DD-r²SCANH predicts that trigonal MgBe$_2$P$_2$ (P$\bar{3}$m1, No. 164) has a DD-r2SCANH minimum direct gap minus fundamental gap of 2.16 eV.
DD-r²SCANH with spin-orbit coupling predicts that trigonal K$_2$SnSb$_2$Se$_6$ (P$\bar{3}$, No. 147) has a DD-r2SCANH minimum direct gap minus fundamental gap of 0.42 eV.
DD-r²SCANH with spin-orbit coupling gives Sr2Sc2(B2O5)(BO3)2 (P-1) a DD-r2SCANH minimum direct gap minus fundamental gap of 0.04 eV.
DD-r²SCANH with spin-orbit coupling predicts that K2NaInP2 (Ibam) has a DD-r2SCANH minimum direct gap minus fundamental gap of 0.00 eV.
DD-r²SCANH with spin-orbit coupling gives rhombohedral Sc$_2$GeTe$_4$ (R$\bar{3}$m, No. 166) a DD-r2SCANH minimum direct gap minus fundamental gap of 0.17 eV.
DD-r²SCANH with spin-orbit coupling gives AlGeSe3 (P-31m) a DD-r2SCANH minimum direct gap minus fundamental gap of 0.33 eV.
DD-r²SCANH with spin-orbit coupling gives orthorhombic LaGaOSe$_2$ (Pca2$_1$, No. 29) a DD-r2SCANH minimum direct gap minus fundamental gap of 0.00 eV.
DD-r²SCANH with spin-orbit coupling gives rhombohedral AlGeSe (R$\bar{3}$m, No. 166) a DD-r2SCANH minimum direct gap minus fundamental gap of 0.14 eV.
DD-r²SCANH with spin-orbit coupling gives beta-copper(I) gallium oxide a DD-r2SCANH minimum direct gap minus fundamental gap of 0.12 eV.
DD-r²SCANH predicts that Nd2PtO4 (Cmce) (remark: 4f levels left out) has a DD-r2SCANH minimum direct gap minus fundamental gap of 0.00 eV.
DD-r²SCANH with spin-orbit coupling predicts that orthorhombic BaCdSe$_2$ (Pnma, No. 62) has a DD-r2SCANH minimum direct gap minus fundamental gap of 0.00 eV.
DD-r²SCANH with spin-orbit coupling predicts that cadmium silicon diphosphide chalcopyrite has a DD-r2SCANH minimum direct gap minus fundamental gap of 0.00 eV.
DD-r²SCANH with spin-orbit coupling gives PbZnB2O5 (C2) a DD-r2SCANH minimum direct gap minus fundamental gap of 0.28 eV.
DD-r²SCANH with spin-orbit coupling predicts that triclinic Li$_4$As$_2$O$_7$ (lithium diarsenate) (P$\bar{1}$, No. 2) has a DD-r2SCANH minimum direct gap minus fundamental gap of 0.05 eV.
DD-r²SCANH with spin-orbit coupling predicts that orthorhombic ordered SnSe$_{0.5}$S$_{0.5}$ (Pmc2$_1$, No. 26) has a DD-r2SCANH minimum direct gap minus fundamental gap of 0.47 eV.
DD-r²SCANH with spin-orbit coupling gives orthorhombic ordered In$_{0.5}$Al$_{0.5}$N (Pna2$_1$, No. 33) a DD-r2SCANH minimum direct gap minus fundamental gap of 0.00 eV.
DD-r²SCANH with spin-orbit coupling gives orthorhombic Ti$_3$Sn$_7$O$_{20}$ (Cmmm, No. 65) a DD-r2SCANH minimum direct gap minus fundamental gap of 0.00 eV.
DD-r²SCANH with spin-orbit coupling predicts that triclinic (C$_6$H$_{13}$N$_2$)(H$_2$AsO$_4$)·H$_2$O (P$\bar{1}$, No. 2) has a DD-r2SCANH minimum direct gap minus fundamental gap of 0.02 eV.
DD-r²SCANH with spin-orbit coupling gives KCuTe (P63/mmc) a DD-r2SCANH minimum direct gap minus fundamental gap of 0.00 eV.
DD-r²SCANH with spin-orbit coupling gives Mg2SnSe4 (Pnma) a DD-r2SCANH minimum direct gap minus fundamental gap of 0.08 eV.
DD-r²SCANH with spin-orbit coupling predicts that monoclinic SrNb$_2$O$_6$ (strontium metaniobate) (P2$_1$/c, No. 14) has a DD-r2SCANH minimum direct gap minus fundamental gap of 0.00 eV.
DD-r²SCANH with spin-orbit coupling predicts that Rb2ZnGeTe4 (I-42m) has a DD-r2SCANH minimum direct gap minus fundamental gap of 0.58 eV.
DD-r²SCANH with spin-orbit coupling predicts that SrSi7P10 (P1) has a DD-r2SCANH minimum direct gap minus fundamental gap of 0.12 eV.
DD-r²SCANH with spin-orbit coupling predicts that Ag3PO4 (P-43n) has a DD-r2SCANH minimum direct gap minus fundamental gap of 0.13 eV.